First-principles data

sinoite (disilicon dinitride oxide), v_Si–H_i center
functional: r2SCAN meta-GGA
remark: the host may rearrange around v_Si–H_i(+1); the host may rearrange around v_Si–H_i(0); v_Si–H_i(0) may not be converged
metastable E(1+/0) - E_VBM: 1.14 eV

titanium niobium carbide (Ti5NbC5) [C2/m], (001) slab, terminated by half a layer of Ti over TiC
functional: r2SCAN meta-GGA
mean tensile surface stress (τ11 + τ22)/2: 0.8 N/m

calcium iridium germanide (Ca3Ir4Ge4) [I-43m], (100) slab, terminated by 3 Ca over 2 Ir
functional: r2SCAN meta-GGA
work function Φ: 2.8 eV

Ta3B1.5Ga0.5 [P4/mbm], random-alloy phase
functional: r2SCAN meta-GGA
volume: 14 Å3/atom

scandium indium oxide (Sc3InO) [Pm-3m], (111) slab, terminated by Sc3In over O
functional: r2SCAN meta-GGA
work function Φ: 3.9 eV

Ca4MgSi2N6 [Fddd], V on Mg's site
functional: r2SCAN with HSE06 band edges
E(2+/1+) - E_VBM: 1.10 eV
E_CBM - E(2+/1+): 2.54 eV
E(1+/0) - E_VBM: 1.91 eV
E_CBM - E(1+/0): 1.73 eV
E(0/1-) - E_VBM: 2.89 eV
E_CBM - E(0/1-): 0.75 eV

RuSeS [P213], (110) surface, ending in S over Ru2SeS, from the bulk band edges
functional: r2SCAN meta-GGA
EA: 4.8 eV

half-Heusler hafnium nickel tin [F-43m], N_Sn center
functional: r2SCAN with HSE06 band edges
remark: further charges may be stable
no-phonon line energy for electron trapping by the defect in charge state 0: 0.25 eV
reorganization energy for electron capture by the q = 0 defect: 0.10 eV